First-principles data

According to DFT (r2SCAN), ordered MgSe0.5Te0.5 [P3m1] (under +6.75% shear between [0001] and [1-100]) has an E_strain of 5.510 meV atom⁻¹ and a shearing stress of 0.860 GPa. According to DFT (r2SCAN), Ga4PAs2Sb [I-4] (under uniaxial strain of -2% in the [110] direction) has an E_strain of 3.595 meV atom⁻¹ and a σ (uniaxial, tension positive) of -2.481 GPa. According to DFT (PBEsol), InVO4 [Cmcm] (+1.5% biaxial strain in the (100) plane) has an E_strain of 2.098 meV atom⁻¹ and a ⟨σ∥⟩ (tension positive) of 1.632 GPa. At the SevenNet-l3i5 (machine-learned potential) level, Ta2CoAl3 [R-3m] (under uniaxial strain of +0.5% in the [11-20] direction) shows an E_strain of 0.216 meV atom⁻¹ and a σ (uniaxial, tension positive) of 0.906 GPa. At the r2SCAN+rVV10 level, tetragonal SrTiO3 [I4/mcm] (+3.6% shear strain between [110] and [001]) shows an E_strain of 5.366 meV atom⁻¹ and a shearing stress of 4.181 GPa. According to r2SCAN+D3(BJ), S [P3221] (under uniaxial strain of -0.75% in the [0001] direction) has an E_strain of 0.560 meV atom⁻¹ and a σ (uniaxial, tension positive) of -1.031 GPa. At the MACE-MPA-0 (machine-learned potential) level, B31 NiSi (under uniaxial strain of +0.75% in the [010] direction) shows an E_strain of 0.121 meV atom⁻¹ and a σ (uniaxial, tension positive) of 0.427 GPa. According to HSE06+D3(BJ), Al2Se5 [C2/m] (under uniaxial strain of -3% in the [010] direction) has an E_strain of 7.071 meV atom⁻¹ and a σ (uniaxial, tension positive) of -3.299 GPa. According to DFT (LDA), Cs2AgAuTe2 [P-6m2] (under uniaxial strain of -1% in the [0001] direction) has an E_strain of 0.382 meV atom⁻¹ and a σ (uniaxial, tension positive) of -0.341 GPa. At the optB88-vdW level, CaMg5As4 [P-3m1] (biaxial ε∥ = -1.5%, (10-10) plane) shows an E_strain of 2.843 meV atom⁻¹ and a ⟨σ∥⟩ (tension positive) of -1.518 GPa. At the DFT (LDA) level, ilmenite CdSnO3 (under uniaxial strain of +0.75% in the [11-20] direction) shows an E_strain of 0.402 meV atom⁻¹ and a σ (uniaxial, tension positive) of 1.350 GPa. At the PET-OMat-S (machine-learned potential) level, PbSnSSe [P2/m] (-0.5% uniaxial strain along [100]) shows an E_strain of 0.092 meV atom⁻¹ and a σ (uniaxial, tension positive) of -0.213 GPa. At the SevenNet-0 (machine-learned potential) level, TiSiO4 [I-4] (ε_biax = +2% in the (001) plane, all other strains zero) shows an E_strain of 12.28 meV atom⁻¹ and a ⟨σ∥⟩ (tension positive) of 4.524 GPa. According to revTPSS, ordered CdS0.25Se0.75 [Pm] (biaxial ε∥ = -0.8%, (001) plane) has an E_strain of 0.829 meV atom⁻¹ and a ⟨σ∥⟩ (tension positive) of -0.502 GPa. According to DFT (r2SCAN), monoclinic HfO2 [P21/c] (under +4.5% shear between [100] and [010]) has an E_strain of 10.31 meV atom⁻¹ and a shearing stress of 6.334 GPa. According to PET-OMat-S (machine-learned potential), Mg3BN3 [P4/mmm] (under uniaxial strain of +2.4% in the [001] direction) has an E_strain of 3.916 meV atom⁻¹ and a σ (uniaxial, tension positive) of 4.837 GPa. According to hybrid DFT (HSE06), Ti3ReNi2 [P4/mmm] (under uniaxial strain of -3% in the [100] direction) (remark: doubtful) has an E_strain of 10.93 meV atom⁻¹. At the vdW-DF2 level, InB4NAs4 [R3m] (biaxial ε∥ = -1.2%, (10-10) plane) shows an E_strain of 3.789 meV atom⁻¹ and a ⟨σ∥⟩ (tension positive) of -3.300 GPa. According to AM05, ordered Si0.5Ge0.5 [Fmmm] (ε_biax = -1.5% in the (001) plane, all other strains zero) has an E_strain of 5.781 meV atom⁻¹ and a ⟨σ∥⟩ (tension positive) of -2.788 GPa. At the GFN1-xTB (tight binding) level, β-Sn (under uniaxial strain of -1% in the [001] direction) shows an E_strain of 2.440 meV atom⁻¹ and a σ (uniaxial, tension positive) of -3.079 GPa. According to TM, InGaAl2P4 [P-42m] (under uniaxial strain of +0.8% in the [001] direction) has an E_strain of 0.285 meV atom⁻¹ and a σ (uniaxial, tension positive) of 0.546 GPa. At the DFT (PBEsol) level, V2MoO8 [Cmm2] (biaxial ε∥ = +2%, (001) plane) shows an E_strain of 11.00 meV atom⁻¹ and a ⟨σ∥⟩ (tension positive) of 6.943 GPa. At the r2SCAN+D3(BJ) level, 3R-MoSe2 (under uniaxial strain of +0.75% in the [11-20] direction) shows an E_strain of 0.547 meV atom⁻¹ and a σ (uniaxial, tension positive) of 1.240 GPa. According to WC, SiC [P42/mnm] (biaxial ε∥ = +1.6%, (001) plane) has an E_strain of 7.085 meV atom⁻¹ and a ⟨σ∥⟩ (tension positive) of 7.163 GPa.